Simulation summary

r2SCAN run on β-HgS [F-43m], Al substituting for Hg, 1 in 16 finished: unit-cell edge length a = 5.920 Å, average distance from the dopant site to its 4 nearest neighbors = 2.292 Å, per-atom volume change ΔV/V0 = -0.848 %
r2SCAN run on Mg6GaSb [Pmm2], Si substituting for Sb, 1 in 4 finished: unit-cell edge length a = 5.010 Å, unit-cell edge length b = 6.112 Å, lattice constant c = 5.528 Å, average distance from the dopant site to its 12 nearest neighbors = 3.052 Å, per-atom volume change ΔV/V0 = -1.946 %
PBE run on Co2 Pd1 [P-3m1] finished: electronic DOS in a window of about ±0.4 eV centered on the Fermi energy = 1.052 states/eV per atom, spin polarisation near the Fermi level = -64.56 %, maximum local spin moment = 1.803 μ_B
r2SCAN run on ordered Ge0.5Si0.5O2 [Cmmm] finished: calculated largest gap near EF = 3.848 eV, calculated electronic gap between occupied and empty levels = 3.848 eV
r2SCAN run on chalcopyrite magnesium silicon phosphide finished: calculated VBM–CBM gap = 1.6 eV [experiment: band gap = 2.03 eV (chalcopyrite)]
PBE run on Ga2AlP3 [P3m1] finished: calculated largest gap near EF = 1.634 eV, calculated electronic gap between occupied and empty levels = 1.634 eV
PBEsol run on hafnium trialuminide [C2/m], neutral Al vacancy defect (site 1 of 3), 32-atom host supercell finished: electronic DOS in a window of about ±0.4 eV centered on the Fermi energy = 0.285 states/eV per atom
PBEsol run on As2 In1 Ti1 [P3m1], (11-20) surface, 6.3 Å thick layer finished: E_vac − E_VBM = 4.9 eV
SevenNet-l3i5+D3(BJ) (machine-learned potential) run on In5SiGa2Te2Se6 [P3m1], close pair finished: defect–defect interaction energy (negative if attractive) = -0.084 eV
PBEsol run on TaMn2Al [Fm-3m], (110) surface, 4.2 Å film finished: electronic DOS in a window of about ±0.2 eV centered on the Fermi energy = 0.812 states/eV per atom, spin polarisation near the Fermi level = -32.86 %, maximum local spin moment = 1.925 μ_B
r2SCAN run on PdTeSe [P3m1], neutral Pd-on-Se antisite, 27-atom cell, from the pure elements (remark: doubtful: it includes the strain energy of another functional's geometry) finished: E_form = 0.0 eV
GFN1-xTB (tight binding) run on Al1 As2 Ga2 P1 [P1] finished: B0 = 44 GPa
PBE+D3(BJ) run on Al1 In2 P3 [Imm2] (remark: doubtful: it includes the strain energy of another functional's geometry) finished: formation energy = -0.3 eV/atom
PBE run on B2 iron monoaluminide finished: unit-cell edge length a = 2.883 Å [experiment: a = 2.903 Å (CsCl type)]
PET-OMat-S (machine-learned potential) run on bcc indium, (110) surface, 10.8 Å thick layer finished: surface energy σ = 0.3 J m-2 [experiment: In (I4/mmm): mean surface energy = 0.63 J/m² (generally measured just below melting point)]
LDA run on rock-salt PbSe [Fm-3m], (001) surface, 18.3 Å film finished: E_vac − E_VBM = 4.7 eV